Calculated properties

With r2SCAN+rVV10, we obtain for the band of the torsion of OH bonded to Hf (one mode per cell) at the reacting site before the step Hf-O-H* + Zr(NMe2)4 → Hf-O-Zr(NMe2)3* + HNMe2 (earlier: HfCl4 binds at O-H and loses Cl as HCl, then H2O replaces the grafted group's Cl with OH, releasing HCl (three times)) on α-cristobalite SiO₂(101) with a single-silanol density of 4.9 nm⁻² (computational cell 1.6 nm² in area) (remark: not checked against measurements; less sure, as it couples to atoms that were held) an integrated IR absorption intensity per cell, polarised along the surface normal of 24 km/mol. Calculations on the band of the bend of CH bonded to two C and Ru (the 5th highest in wavenumber of 6 such; 2 modes per cell) at the reacting site after the step Si-H* + RuCp2 → Si-Ru(C5H5)* + CpH on Si(100)-(2×1), with one H on each dimer atom (1.2 nm² cell) with r2SCAN+rVV10 (remark: not checked against measurements; the product may have lower forms) yield an integrated IR absorption intensity per cell, polarised along the surface normal of 0.1 km/mol. Calculations on the band of the antisymmetric deformation of CH3 bonded to Ga (mixed with the antisymmetric deformation of CH3 bonded to Al; 2 modes per cell) at the reacting site before the step AlMe2* → AlMe* + Me* (earlier: AlMe3 monomer dissociates at its bond to Me) on bare amorphous InGaZnO4 (1.2 nm² cell) with DFT (PBEsol) (remark: not checked against measurements; one small patch, and a learned potential made the glass) yield an integrated IR absorption intensity per cell, polarised along the surface normal of 0.4 km/mol. Calculations on the band of the bend of NH bonded to two Si (mixed with the rock of NH2 bonded to Si; the lower in wavenumber of 2 such; one mode per cell) at the reacting site before the step N-MoF5* + NH3 → N-MoF4(NH2)* + HF (earlier: MoF6 binds at N-H and loses F as HF; one surface proton had also moved) on β-Si3N4(0001) with 6.0 NH2 and 6.0 NH per nm² (1.5 nm² cell) with r2SCAN+rVV10 (remark: not checked against measurements) yield an integrated IR absorption intensity per cell, polarised along the surface normal of 0.2 km/mol. With DFT (PBEsol), we obtain for the band of the antisymmetric C-H stretch of CH3 bonded to Al and Ru (one mode per cell) at the reacting site after the step AlMe3 → AlMe2* + Me* on Ru(0001) covered by a quarter monolayer of hcp-hollow O in a (2×2) structure (computational cell 1.0 nm² in area) (remark: not checked against measurements; the product may have lower forms) an integrated IR absorption intensity per cell, polarised along the surface normal of 0.0 km/mol. Calculations on the band of the Hf-O stretch of OH bonded to two Hf (mixed with the Hf-F stretch of F bonded to Hf and W; the higher in wavenumber of 2 such; one mode per cell) at the reacting site after the step O-H* + WF6 → O-WF5* + HF on hydroxyl-terminated monoclinic HfO₂(1̄11) with 2.3 terminal and 2.3 bridged OH per nm² (computational cell 1.3 nm² in area) with DFT (PBEsol) (remark: not checked against measurements; other bonds also changed, which the equation doesn't show; the product may have lower forms; less sure, as it couples to atoms that were held) yield an integrated IR absorption intensity per cell, polarised along the surface normal of 3.8 km/mol.